Calculated properties

## bare W(110) substrate, ordered monolayer of the phosphonic acid C6H6F9O3P (R-PO(OH)2 → RPO3H* + ½ H2, R = 1H,1H,2H,2H-perfluorohexyl), coverage 2.36 molecules nm⁻², 1 per surface cell
r2SCAN+rVV10 on rev-vdW-DF2 geometries results
remark: not checked against measurements
energy of reaction per attached molecule starting from the unfunctionalised substrate and the gas (negative if downhill): -3.05 eV
work function of the bare surface: 4.99 eV

## indium monophosphide, Mn_{In} defect, q = -1, S = 5/2, without phonon–carrier scattering, n_def = 1×10²⁰ cm⁻³
PBEsol (partly with r2SCAN force constants) + T-matrix and Boltzmann transport results
remark: the same calculation in r2SCAN missed its lab check on dopants that give free carriers; the defect's scattering is probably a little low; leaves out scattering by the defect's spin or reorientation; the change in the bonds probably reaches beyond the atoms calculated
lattice thermal conductivity κ_L at 300 K including only the force-constant perturbation of the defect: 35.4 W m⁻¹ K⁻¹

## interstitial B at the Σ11 (113)[1-10] symmetric tilt grain boundary in L12 Al3Sc, one solute atom per 1.11 nm²
r2SCAN results
remark: not checked against measurements
segregation energy for the energetically preferred site, interstitial solute in bulk Al3Sc as reference (negative = stable segregation): -1.52 eV

## non-crystalline Si3N4 with areal densities of 4.3 F and 4.3 NH per square nanometre, reaction N-H* + HfCp(NMe2)3 → N-Hf(C5H5)(NMe2)2* + HNMe2 (HfCp(NMe2)3 = (cyclopentadienyl)tris(dimethylamido)hafnium), in-plane cell area 1.16 nm², pressure of the gas 10 Pa
transition-state theory on HSE06-D3(BJ)//r2SCAN+rVV10 results
remark: r2SCAN+rVV10 missed its lab check on sticking probabilities; crowded by its periodic images; its edge-sharing tetrahedra may be unusually reactive; one patch of a glass that a learned potential made; other bonds change too; the slab has a lower form
log10(k_−1/s⁻¹) for the reverse step at 250 °C: 4.1
base-10 logarithm of the reactive sticking coefficient, 250 °C: -5.1

## diamond-cubic Ge (Fd-3m), interstitial F
HSE06 results
remark: a charge may not be stable; a lower state may be missing; a further charge may be stable; this method missed its lab check
highest stable charge q: 1 e
lowest stable charge state q: -1 e

## AlN(10-10) fully covered with Al-NH2 and N-H groups (one NH2 per top Al, one H per top N), surface N atom (bonded to 3 Al, and to Al of the adsorbate; 1.7 Å below the adsorbate-free surface's top heavy atom) beside the adsorbed product of the step N-H* + AlMe2(OiPr) → N-AlMe(OiPr)* + CH4, adsorbate coverage of 1.08 per nm²
r2SCAN on r2SCAN+rVV10 geometries results
remark: the product may have lower forms
Bader charge on N in the ground state: -2.40 e
QTAIM charge of N in the presence of the core hole, including the hole's charge: -1.77 e

## gas-phase reaction SiCl3(OiPr) → SiHCl3 + Me2CO
CCSD(T)//PBE0-D3(BJ) results
remark: not checked against measurements
enthalpy of activation at 298 K (one step): 299.0 kJ mol⁻¹

## AlH(CH3)2F_ads → AlH(CH3)2_ads + F_ads on aluminum-terminated Al3Ta(110)
rev-vdW-DF2 results
remark: this method missed its lab check
activation barrier relative to the adsorbed reactant: 0.60 eV

## the gas-phase dissociative electron attachment e⁻ + AlBr3(C2H4) → AlBr3⁻ + C2H4
B2GP-PLYP-D3(BJ)//ωB97X-D3(BJ) results
remark: not checked against measurements
minimum energy thermochemically required for the reaction at 0 K: -0.99 eV

## peroxide state of self-trapped holes (charge +2) in amorphous In-Ga oxide with cation ratio In:Ga = 1:1
HSE06 results
remark: a learned potential made the glass; not checked against measurements, and a related check on crystals missed
standard deviation among valence-band-edge sites of the +2/0 charge-state transition level: 0.26 eV
standard deviation among valence-band-edge sites of the +2/0 charge-state transition level referenced to the valence band maximum: 0.20 eV

## zinc-blende BP (F-43m), Ru on B's site, charge +1, no free-carrier scattering, 1e20 defects/cm³
HSE06 (partly with r2SCAN force constants) + T-matrix and Boltzmann transport results
remark: the same calculation in r2SCAN missed its lab check on dopants that give free carriers; from a small supercell, whose images affect the defect strongly
average inverse phonon lifetime due to defects at 1.5 THz: 0.41 ns⁻¹
average inverse phonon lifetime due to defects at 2 THz: 1.7 ns⁻¹
average inverse phonon lifetime due to defects at 3 THz: 30 ns⁻¹
average inverse phonon lifetime due to defects at 4 THz: 640 ns⁻¹
average inverse phonon lifetime due to defects at 6 THz: 57 ns⁻¹
average inverse phonon lifetime due to defects at 8 THz: 110 ns⁻¹

## indium gallium zinc oxide (P2/m), Si_{Ga}–V_{Ga}, Ga and Zn ordered in rows, charge -2, C1 symmetry, local vibrational mode: the 2nd highest of 4
HSE06 at r2SCAN's lattice results
remark: its lab check passed, but had no case like this
vibrational frequency in the harmonic approximation: 865 1/cm

## clean α-Al2O3(0001) surface, C atom (in CH3; bonded to 3 H, and to Al of the surface; one of 2 alike) of reacted AlMe3 (split into CH3Al (on O) and 2 × CH3 (on Al)), adsorbate coverage of 0.73 per nm²
r2SCAN ΔSCF on r2SCAN+rVV10 geometries results
remark: not checked against measurements; other products may be lower
C 1s binding energy shift relative to C bonded to 3 H and Al in gas-phase trimethylaluminum: -1.83 eV
initial-state component of the C 1s chemical shift with respect to C with one Al and 3 H neighbours in trimethylaluminium vapour: -0.96 eV
final-state (screening) part of the C 1s shift (relative to C bonded to 3 H and Al in gaseous AlMe3): -0.87 eV

## isolated neutral S–Ir atom pair, lowest electronic state found, relative to the separated-atom limit
scalar-relativistic LDA results
remark: not checked against measurements; lacks spin-orbit coupling, which matters here
energy relative to the separated atoms at R = 1.6 Å: -1.203 eV
energy relative to the separated atoms at R = 1.8 Å: -5.316 eV
energy relative to the separated atoms at R = 2 Å: -6.103 eV

## densified amorphous SiO2 network, reaction Si-O + H2O → Si-OH + H-O of one molecule with one Si-O bond, one bond chosen as representative, 1.63 Å long, coordination 4 O at the attacked Si and 2 Si at the leaving O, angle at that O 131°
rev-vdW-DF2 on r2SCAN+rVV10 geometries results
remark: the same calculation in r2SCAN+rVV10 missed its lab check on reaction energies; the glass is a bond-switching model; the attacked bond doesn't fully break
reaction energy relative to the gas-phase molecule and the pristine glass (negative = exothermic): 0.80 eV

## bare, unpassivated (110) RuAl, C atom (bonded to 3 H and N; one of 6 alike) of intact adsorbed Sn(NMe2)4, adsorbate coverage of 1.00 per nm²
RPBE ΔSCF on r2SCAN+rVV10 geometries results
remark: its lab check passed, but had no case like this; partly dissociated, with a bond stretched by over 18%; at best metastable, as a reacted form is lower
binding energy E_b of the carbon 1s level with respect to the Fermi energy after calibration to one experimental line: 285.07 eV